DFT results

r²SCAN+D4 run on BiBrCl2 (Cmcm) finished: formation energy = -1.0 eV per atom
r²SCAN run on LiMgGa2 (I4/mmm) finished: formation energy = -0.2 eV per atom
GGA-PBE run on RhCd₂ (P4/mmm) finished: formation energy = -0.2 eV per atom
r²SCAN+rVV10 run on ZrICl (P3m1) finished: formation energy = -1.3 eV per atom
r²SCAN+rVV10 run on HgTaS2 (Pmc21) finished: formation energy = -0.9 eV per atom
r²SCAN+rVV10 run on NaHgSb (P6₃/mmc) finished: formation energy = -0.3 eV per atom
r²SCAN run on Os₄PtBe₃ (P4/mmm) finished: formation energy = -0.3 eV per atom
r²SCAN+rVV10 run on NaCuTe (P-6m2) finished: formation energy = -0.5 eV per atom
r²SCAN+rVV10 run on Li₄CoH₄ (I4/m) finished: formation energy = -0.3 eV per atom
r²SCAN run on Li₃(NH₂)₂Br (Immm) finished: formation energy = -0.8 eV per atom
rev-vdW-DF2 run on ThGeSe (I4/mmm) finished: formation energy = -1.3 eV per atom
vdW-DF-cx run on Tl₂AsF₅ (Fmm2) finished: formation energy = -1.9 eV per atom
r²SCAN+rVV10 run on K₃F₇ (C2/m) finished: formation energy = -1.9 eV per atom
HSE run on LiNbO3-type ZnGeO₃ (R3c) finished: formation energy = -1.6 eV per atom
r²SCAN+rVV10 run on yellow-phase RbSnI₃ (Pnma) finished: formation energy = -1.0 eV per atom
r²SCAN run on Pd₂CdGa (P4/mmm) finished: formation energy = -0.6 eV per atom